Simulation summary

crystal, case, method, remark, log10 of the backward rate constant in site⁻¹ s⁻¹ at 300 °C and unit coverages
dissociation of adsorbed AlHF₂ into adsorbed AlHF and F on the Al/Rh-terminated RhAl(110) surface, -, harmonic transition-state theory on RPBE//rev-vdW-DF2, a bond is so stretched that an adsorbate may be little more than its pieces, 8.7
elementary step Si₂H₆(ad) → SiH₃SiH₂(ad) + H(ad) on acac-modified Ru(0001) (ligand density 1.9 nm⁻²), "1.59 nm² cell, acac: acetylacetonate", harmonic transition-state theory on rev-vdW-DF2, this method missed its lab check on clean surfaces' barriers; an adsorbate has partly split; an adsorbed state may be short-lived, 12.1